DFT results

Formula, Symmetry, Case, Method, Remark, Result
Tl₂Ba₃O₆, No. 139, -, r²SCAN, -, E_form -1.94 eV atom⁻¹
TaInSe₄, No. 13, +1% uniaxial strain parallel to [100], PBEsol, -, density of states within about 0.4 eV of the Fermi energy 0.228 states/eV per atom; elastic strain energy 0.307 meV atom⁻¹; tension-positive uniaxial stress 0.455 GPa
InAl₂P₃, No. 182, -1.2% isotropic strain within the (101̄0) plane, HSE06, -, volume per atom 17.4 Å^3/atom
LaBaNO, No. 160, -, SCAN+rVV10, -, effective mass of electrons 0.66 m0
FeCoSb, No. 129, -, PBEsol, without LO-TO splitting, ω_max(Γ) 252 cm⁻¹
Li2LaAlO4, I-42m, +0.8% biaxial strain in the (110) plane, MACE-MPA-0 (machine-learned potential), -, elastic strain energy 0.673 meV atom⁻¹; average in-plane stress (tensile positive) 1.154 GPa
AlB2N3, Cmc21, at 12 GPa, r²SCAN, -, volume per atom 7.0 Å^3/atom
BiYNa₂Te₄, No. 10, -, PET-OMat-S (machine-learned potential), -, volume per atom 33.0 Å^3/atom
ordered Al₀.₇₅In₀.₂₅As₀.₂₅Sb₀.₇₅, No. 8, -, PBEsol, -, E_form -0.16 eV atom⁻¹
CuSi2P3, Imm2, -2% biaxial strain in the (100) plane, revPBE0, -, calculated band gap 0.87 eV
LiNiH3, Pm-3m, -, MS1, -, E_form -0.25 eV atom⁻¹
ordered Zr₀.₅Ti₀.₅PdCuIn, No. 115, -, SG4, -, E_form -0.45 eV atom⁻¹
cadmium gallium oxide, No. 111, -, mBEEF, -, volume per atom 14.5 Å^3/atom
TaScP₂, No. 166, -, r²SCAN, -, E_form -1.18 eV atom⁻¹
Zn2Sn2SeTe3, R3m, -, rev-vdW-DF2, -, volume per atom 27.3 Å^3/atom
ZnMgCdTe₃, No. 9, -, TASK, -, hole effective mass (harmonic mean over directions) 0.355 m0
V3GaO8, Cm, -1.2% uniaxial strain along [010], r²SCAN+D3(BJ), -, volume per atom 11.1 Å^3/atom
Pt₂SnSe₆, No. 164, "+1.5% (0001) biaxial strain, out-of-plane dimension fixed", rVV10, -, density of states within about 0.2 eV of the Fermi energy 0.192 states/eV per atom; elastic strain energy 5.746 meV atom⁻¹; average in-plane stress (tensile positive) 2.522 GPa
NiIn2, P4/mmm, -, r²SCAN, -, product of resistivity and electron mean free path in the ab plane 10.19 10⁻¹⁶ Ω m²; ρλ along the c-axis 8.824 10⁻¹⁶ Ω m²
GaInB₃N₅, No. 8, -, HSE06, -, calculated band gap 3.40 eV
ScRbK₂I₆, No. 146, lattice fixed to that of K₂RbYI₆, optPBE-vdW, -, calculated minimum direct band gap 2.654 eV
AlZr6Sn, P-6m2, -, PET-OMAD-S (machine-learned potential), without LO-TO splitting, ω_max(Γ) 254 cm⁻¹
HgAgNaGeSSe₃, No. 1, -, PBEsol, -, compression modulus 30 GPa
Sn₂ZrTe₆, No. 148, -, HSE06+D3(BJ), without LO-TO splitting, ω_max(Γ) 211 cm⁻¹
Be₃HgS₃Se, No. 160, -, HSE06, -, calculated band gap 2.23 eV
iron palladium, No. 141, -0.5% isotropic strain within the (001) plane, LDA, -, calculated band gap 0.00 eV
RuAuSn4, P4/mmm, -, PBEsol, -, elastic tensor component C33 129.2 GPa; elastic tensor component C44 30.36 GPa; free-carrier plasma energy averaged over all directions 4.387 eV; Drude ħω_p (ab-plane component) 4.651 eV; c-axis unscreened plasma energy 3.805 eV; directionally averaged resistivity–mean free path product 17.94 10⁻¹⁶ Ω m²
PtCl₃I, No. 12, "+2.4% (001) biaxial strain, out-of-plane dimension fixed", rVV10, without LO-TO splitting, ω_max(Γ) 297 cm⁻¹
AlIr₂TaSr, No. 119, -, HSE06, -, calculated band gap 0.00 eV
PbCdSr₄P₂As₂, No. 6, -, optB88-vdW, doubtful: it includes the strain energy of another functional's geometry, E_form -0.89 eV atom⁻¹
Mg₂SrCs₂S₄, No. 12, -, PBEsol, -, static εr 8.9
In₄Pt₅Pd₃, No. 2, -, HSE06, -, calculated band gap 0.00 eV